Compound & Symmetry & Method & Particle elongation (Gibbs–Wulff construction) & Flatness of the Wulff polyhedron & Fractional area of the dominant set of symmetry-equivalent faces on the Wulff polyhedron [%] & Weighted surface energy of the Wulff shape [J/m2] & Formation energy of a 5 nm nanoparticle [eV/atom] & Sphericity Ψ of the equilibrium particle shape \\
\hline
LiZnGaSi$_{3}$S$_{3}$ & P2/m & r2SCAN+rVV10 & 1.27 & 2.76 & 60 & 0.62 & -0.593 & 0.73 \\